Calculated properties

r2SCAN run on NaYMgWO6 (Pc) finished: magnetic moment = 0.00 Bohr magnetons per atom
r2SCAN run on KPaO3 (Pm-3m) finished: magnetic moment = 0.00 Bohr magnetons per atom
r2SCAN run on SrAg8In4 (I4/mmm) finished: magnetic moment = 0.00 Bohr magnetons per atom
r2SCAN run on Y5Si4 (Pnma) finished: magnetic moment = 0.07 Bohr magnetons per atom
r2SCAN run on La36W5TeO72 (P-1) finished: magnetic moment = 0.00 Bohr magnetons per atom
r2SCAN+rVV10 run on Nb3S2 (I4/mmm) finished: magnetic moment = 0.00 Bohr magnetons per atom
r2SCAN run on CaCu5-type LaCu5 finished: magnetic moment = 0.00 Bohr magnetons per atom
r2SCANh run on ordered Mg0.875Cd0.125Al2GeN4 (I-42m) finished: magnetic moment = 0.00 Bohr magnetons per atom
HSE06 run on LiFeGeO4 (Imma) finished: magnetic moment = 0.71 Bohr magnetons per atom
r2SCAN run on Y2W2O9 (P21/c) finished: magnetic moment = 0.00 Bohr magnetons per atom
r2SCAN+U run on Ba7Ti20IrO36 (P1) (remark: the magnetic order is undecided) finished: magnetic moment = 0.02 Bohr magnetons per atom
r2SCAN run on Dy2RuGe2 (C2/m) (remark: 4f moments left out) finished: magnetic moment = 0.00 Bohr magnetons per atom
HSE06 run on NdPa2O6 (Immm) (remark: 4f moments left out) finished: magnetic moment = 0.00 Bohr magnetons per atom
r2SCAN+U run on RbCuO2 (Cmcm) finished: magnetic moment = 0.00 Bohr magnetons per atom
r2SCAN run on Pb7Ti8SiO24 (Cm) finished: magnetic moment = 0.00 Bohr magnetons per atom
r2SCAN run on NaCuZnGa3 (C2/m) finished: magnetic moment = 0.00 Bohr magnetons per atom
r2SCAN+rVV10 run on Pb4(CO3)Cl6·H2O (P21/m) finished: magnetic moment = 0.00 Bohr magnetons per atom
r2SCAN run on orthorhombic La2CoO4 (Cmce) finished: magnetic moment = 0.00 Bohr magnetons per atom
r2SCAN+rVV10 run on orthorhombic perovskite SrHfO3 (Pnma) finished: magnetic moment = 0.00 Bohr magnetons per atom
r2SCAN+rVV10 run on TlInS2-II finished: magnetic moment = 0.00 Bohr magnetons per atom
r2SCAN+U+rVV10 run on NiO (Fm-3m) finished: magnetic moment = 0.00 Bohr magnetons per atom
HSE06 run on Cu2CdGeSe3S (Cm) finished: magnetic moment = 0.00 Bohr magnetons per atom
r2SCAN run on Ca3NiCu2 (Pnma) finished: magnetic moment = 0.00 Bohr magnetons per atom
r2SCAN+rVV10 run on RhSbAs (P21/c) finished: magnetic moment = 0.00 Bohr magnetons per atom